Simulation summary

Crystal, System, Theory, Remark, Bader charge on Sn at the site of attack [e], Leaving O Bader charge [e], AIM charge on the fluorine atom from the reactant molecule [e], Bader charge q(H) of the transferred atom [e]
glassy SnO₂, "reaction Sn-O + HF → Sn-F + H-O of one molecule with one Sn-O bond, at one 1.97 Å bond picked for a low product, with the attacked Sn bonded to 5 O, and the leaving O to 2 Sn at an angle of 142° to the bond, in the product", r²SCAN+rVV10, a learned potential made the glass; other bonds change too; the molecule splits at another bond first; the attacked bond doesn't fully break, 2.60, -1.31, -0.78, 0.66